{"formula": "V3B2", "sg": "P4/mbm", "xc": "BLYP", "density of electronic states g(E) within roughly 0.2 eV on either side of the Fermi level [states/eV per atom]": 0.361}
{"formula": "hexagonal copper(II) selenide", "xc": "r2SCAN meta-GGA", "density of electronic states g(E) within roughly 0.4 eV on either side of the Fermi level [states/eV per atom]": 0.301}
{"formula": "PtNi", "sg": "Pm-3m", "xc": "MACE-MPA-0 (machine-learned potential)", "remark": "doubtful: the cell is unstable against strain in DFT", "C11 [GPa]": 157.3, "C12 [GPa]": 239.0, "C44 [GPa]": 113.8}
{"formula": "NiAs-type chromium antimonide", "xc": "SCAN", "density of electronic states g(E) within roughly 0.2 eV on either side of the Fermi level [states/eV per atom]": 0.426, "average band velocity magnitude at E_F [10⁵ m/s]": 5.134, "spin polarization P close to the Fermi level [%]": 54.65, "maximum atom-resolved spin moment [μ_B]": 3.166, "experimental value": "ordered moment 2.84 μB (for Cr, 290 K)"}
{"formula": "Zn5Cd2S6Se", "sg": "R3m", "xc": "DFT (PBE)", "V/N [A^3/atom]": 22}
{"formula": "MoWSSe3", "sg": "P3m1", "case": "-3% biaxial strain in the (0001) plane", "xc": "vdW-DF-C09", "m_e* [m_0]": 0.48}
{"formula": "NiFeB2", "sg": "P2_1/m", "case": "+1.6% uniaxial strain along [001]", "xc": "DFT (PBEsol)", "V/N [A^3/atom]": 8}
{"formula": "CoBrCl", "case": "sheet", "xc": "DFT (PBEsol)", "unit-cell parameter a [Å]": 3.557, "unit-cell edge length b [Å]": 6.035, "mean nearest-neighbour distance [Å]": 2.429, "out-of-plane distance between the outermost atoms [Å]": 2.991, "minimum distance from Cl to its nearest neighbors [Å]": 2.378, "maximum distance from Cl to its first-shell neighbors [Å]": 2.397}